Computed values

When a Sb-on-Zr substitution (Sb_Zr) in HfO₄Zr (space group P2₁, #4) (atomically ordered alloy) is calculated with r2SCAN with HSE06 band edges (remark: this method missed its lab check on levels), the ZPL for capture of a valence-band hole (initial charge state -1) is 2.91 eV, the reorganization energy for hole capture by the q = -1 defect is 0.98 eV, the average vibrational quantum for hole capture by a center of charge -1 is 63 meV, the lower limit on the Huang–Rhys factor for hole capture by a center of charge -1 is 15.6, the classical hole capture barrier (q = -1) is 0.95 eV and the full width at half maximum of the emission band at 300 K for hole capture at charge -1 is 0.64 eV.
We ran harmonic transition-state theory on RPBE//rev-vdW-DF2 on the reaction BN* → B* + N* on Al/Ir-terminated IrAl(110) and found that its log10(kf/s⁻¹) at 200 °C is -4.0, its log10(kf/s⁻¹) at 300 °C is -1.1, its log10(kf/s⁻¹) at 400 °C is 1.1 and its 300 °C reverse rate constant per site at unit coverages, log10(k/s⁻¹) is 4.9.
We ran HSE06 on substitutional Cu on the Pd site in a freestanding pentagonal PdSe₂ monolayer (remark: a hybrid suits the metal reservoir poorly; a lower bound, as the guest's own compounds aren't counted; not checked against measurements) and found that its E_form of the neutral defect, Se-rich, Cu reference: fcc bulk is -0.11 eV and its E_form of the neutral defect, Pd-rich, Cu reference: fcc bulk is 1.19 eV.
We ran ωB97M-V//ωB97X-D3(BJ) on the gas-phase dissociation ZrF4(NHMe2)⁺ (in loosely held pieces) → ZrF3(NHMe2)⁺ + F (remark: not checked against measurements) and found that its ΔE_diss(0 K) is 3.52 eV.
When gaseous GaCl2(OtBu) (name: (tert-butoxo)dichlorogallium) is calculated with binary-encounter-Bethe (BEB) theory on Hartree-Fock orbitals with an ωB97M-V threshold (remark: not checked against measurements), the Maxwellian-averaged ionization rate coefficient at an electron temperature of 2 eV is 2.8e-16 m³/s, the Maxwellian-averaged ionization rate coefficient at an electron temperature of 3 eV is 2.8e-15 m³/s, the Maxwellian-averaged ionization rate coefficient at an electron temperature of 5 eV is 2.1e-14 m³/s and the Maxwellian-averaged ionization rate coefficient at an electron temperature of 10 eV is 1.3e-13 m³/s.
We ran ωB97M-V/SMD//B3LYP-D4 on the second transition state in the aqueous cleavage of the Si-Si bond of SiF-Si across the dimer of a nine-atom cage cut from Si(100) and capped with H (a cluster model of silicon) by OH⁻ (3 further explicit waters, etchant at 1 mol/L, associative path; at this point: Si-Si breaks) and found that its Si–Si(leaving group) Wiberg bond index is 0.27, its intrinsic atomic orbital (IAO) charge on the Si center is 1.02 e and its leaving Si atom charge (IAO) is -0.37 e.
We ran PW6B95-D3(BJ)//ωB97X-D3(BJ) on an intermediate of the gas-phase silylation RhCp(CO)2 + SiH4 → Rh(SiH3)(CO)2 + CpH (singlet, whose only reacting bonds are the old Rh-C and the new Rh-Si) (remark: not checked against measurements) and found that its relative enthalpy ΔH at 298 K (isolated reactants taken as zero) is 75.5 kJ/mol.
When S adatom on OH/H-terminated Si(100)-(2×1) (one of each per dimer, all OH on the same side of the row) (0.85 adsorbates per nm²) is calculated with HSE06-D3//r2SCAN+rVV10 (remark: not checked against measurements; a bond of the surface opens), the E_ads (negative for stable adsorption) is -4.66 eV.
When one Sn atom on free-standing monolayer h-BN with a single N vacancy (where it lands from above) is calculated with r2SCAN+rVV10, the Bader charge of Sn is 0.25 e, the μ_Sn (Hirshfeld) is 0.43 Bohr magnetons, the net magnetic moment (spin) is 1 Bohr magnetons and the shortest tin–boron distance is 2.28 Å.
When gaseous Os(OH)3 (name: trihydroxoosmium) is calculated with ωB97X-D3(BJ), the shortest Os–O bond length (central atom to ligand) is 1.837 Å, the max. central atom-ligand distance d(Os-O) is 1.854 Å, the θ_min(O–Os–O) is 114 ° and the widest O–Os–O angle is 124 °.
When Ge-doped tetragonal Hf₀.₅Zr₀.₅O₂ (P42/nmc) with 6.25% of the cation sites substituted (Hf₁₅Zr₁₅Ge₂O₆₄ SQS supercell, one configuration, matched to the polar phase's (111) plane at +1% biaxial strain, own lowest-energy orientation) is calculated with r2SCAN+rVV10 (remark: the tetragonal cell is distorted, and is tetragonal only on average), the Z*(Ge), mean is 3.89 e, the Z*(Hf), mean is 5.26 e, the Z*(Zr), mean is 5.35 e and the Z*(O), mean is -2.61 e.
We ran RPBE on r2SCAN geometries on 1/3[21̄1̄0](011̄0) slip in Si₂Ta (space group P6₂22, #180) (interplanar spacing 0.66 Å at the slip plane) (remark: not checked against measurements) and found that its unstable stacking fault energy γ_usf with relaxation only normal to the slip plane is 2661 mJ/m².